* hexagonal Sc2CsRbSe4 in P-6m2: PBEsol elastic constant C13 24.86 GPa, elastic constant C33 86.84 GPa, elastic constant C44 26.76 GPa, Poisson's ratio (Hill average) 0.249, longitudinal speed of sound in a polycrystal 4.026 km/s, transverse speed of sound in a polycrystal 2.329 km/s
* tetragonal Zn6SeTe5 in P-4m2: PBEsol elastic constant C13 41.63 GPa, elastic constant C33 72.48 GPa, elastic constant C44 32.89 GPa, Poisson's ratio (Hill average) 0.296, longitudinal speed of sound in a polycrystal 3.869 km/s, transverse speed of sound in a polycrystal 2.082 km/s
* tetragonal AlCu2Ni in P4/mmm: LDA elastic constant C13 156.1 GPa, elastic constant C33 247.7 GPa, elastic constant C44 106.1 GPa, Poisson's ratio (Hill average) 0.334
* rhombohedral YCdAsSe in R3m: vdW-DF-cx elastic constant C13 41.02 GPa, elastic constant C33 73.49 GPa, elastic constant C44 3.91 GPa, Poisson's ratio (Hill average) 0.432, longitudinal speed of sound in a polycrystal 3.448 km/s, transverse speed of sound in a polycrystal 1.194 km/s